Computed values

| Formula | Symmetry | Case | Theory | Result |
|---|---|---|---|---|
| Sn5Te6 | #12 | - | HSEsol | D(E) averaged from about 0.4 eV below to about 0.4 eV above E_F 0.443 states/eV per atom |
| MgTiPd2 | #65 | - | optB86b-vdW | D(E) averaged from about 0.4 eV below to about 0.4 eV above E_F 0.773 states/eV per atom |
| Hf2NbC3 | #164 | - | LDA | D(E) averaged from about 0.4 eV below to about 0.4 eV above E_F 0.257 states/eV per atom |
| AuSn3Sb | P1 | - | HSE06 | D(E) averaged from about 0.4 eV below to about 0.4 eV above E_F 0.388 states/eV per atom |
| Sr2Pt4Zn3Al | #115 | neutral Zn monovacancy (VZn) (4-fold site), 40-atom simulation cell | mBEEF | D(E) averaged from about 0.4 eV below to about 0.4 eV above E_F 0.321 states/eV per atom |
| Rb2LiVBr6 | #164 | neutral Li interstitial (Li_{i}), 30-atom simulation cell | LDA | D(E) averaged from about 0.4 eV below to about 0.4 eV above E_F 0.378 states/eV per atom; electron spin polarization in an energy window around E_F 100 %; total magnetic moment per cell 7 μB; largest atomic spin magnetic moment 2.333 μB |
| Co3Si | #194 | substitutional Li on the Co site (LiCo), 1/18 substitution | BEEF-vdW | D(E) averaged from about 0.4 eV below to about 0.4 eV above E_F 1.387 states/eV per atom |
| Si7C3Ge4 | P1 | Ga substituting for Si (site 6 of 7), 1 in 14 | r2SCAN+SOC | D(E) averaged from about 0.4 eV below to about 0.4 eV above E_F 0.074 states/eV per atom |
| MgZrPtAg | F-43m | Ta substituting for Zr, 1 in 8 | r2SCAN+SOC | D(E) averaged from about 0.4 eV below to about 0.4 eV above E_F 0.576 states/eV per atom |
| Sr3Au4Cu2 | C2/m | Mn substituting for Cu, 1 in 6 | PBEsol | D(E) averaged from about 0.4 eV below to about 0.4 eV above E_F 0.448 states/eV per atom; electron spin polarization in an energy window around E_F -12.64 %; total magnetic moment per cell 4.015 μB; largest atomic spin magnetic moment 3.933 μB |
| rock-salt scandium monosulphide | - | - | vdW-DF3-opt2 | D(E) averaged from about 0.4 eV below to about 0.4 eV above E_F 0.565 states/eV per atom |
| IrPt23Ag8 | #123 | - | PBEsol | D(E) averaged from about 0.4 eV below to about 0.4 eV above E_F 0.880 states/eV per atom |
| NbCo2 | Fd-3m | Sc substituting for Nb, 1 in 8 | r²SCAN | D(E) averaged from about 0.4 eV below to about 0.4 eV above E_F 1.032 states/eV per atom; electron spin polarization in an energy window around E_F -9.73 % |
| YRhGa | Pnma | Zn substituting for Ga, 1 in 8 | vdW-DF | D(E) averaged from about 0.4 eV below to about 0.4 eV above E_F 0.596 states/eV per atom |
| HfTiIr2Co2Zn2 | #115 | substitutional Mg on the Ti site (MgTi), 1/4 substitution | r²SCAN | D(E) averaged from about 0.4 eV below to about 0.4 eV above E_F 0.311 states/eV per atom |
| Mg6IrZn | #139 | substitutional Pt on the Ir site (PtIr), 20% Pt doping | optB88-vdW | D(E) averaged from about 0.4 eV below to about 0.4 eV above E_F 0.315 states/eV per atom |